First-principles data

[a learned potential (on structures that it relaxed and DFT didn't)] Li6O(AsO4)Br (F-43m), ion: Li, by: vacancy, directions: 1: migration barrier for Li by vacancies along the easiest path, by a learned potential = 0.33 eV
[a learned potential (on structures that it relaxed and DFT didn't)] Li4SrP2 (R-3m), ion: Li, by: vacancy, directions: 1: migration barrier for Li by vacancies along the easiest path, by a learned potential = 0.18 eV